DFT results

When a surface Ru atom (bonded to 6 Al and 4 Ru, and to P of the adsorbate; level with the adsorbate-free surface's top heavy atom; one of 2 alike) beside reacted PCl3 (split into P (on Al and Ru) and 3 × Cl (on Al and Ru)) on clean RuAl(110) surface (coverage 1.00 per nm²) is calculated with RPBE ΔSCF on r2SCAN+rVV10 geometries (remark: its lab check passed, but had no case like this; other products may be lower), the ΔE_B(Ru 3d5/2) relative to the substrate line is 0.33 eV.